Calculated properties

Compound  Space group  Method  Formation energy from the elements [eV/atom]
tetragonal Ag1 Cu1 F2 Pb2 S2  P-4m2  AM05  -1.09